We ran r2SCAN on Na₃ScO₂(N₃)₂ in C2/m and found that its low-frequency dielectric constant is 9.5.
When BiCdO₂Cl in P2₁/m is calculated with HSE06, the low-frequency dielectric constant is 15.6.